Calculations on ordered La3Tl2Al0.5Ga0.5 in C2/m with HSE06 yield a calculated energy band gap of 0.0 eV. With HSE06, we obtain for ordered Mg0.25Zn0.75S0.75Se0.25 in P3m1 a calculated energy band gap of 2.8 eV. Calculations on RbAg2F3 in Immm with HSE06 yield a calculated energy band gap of 2.1 eV. With evGW0@PBEsol, we obtain for KSnP in R3m a calculated energy band gap of 1.5 eV.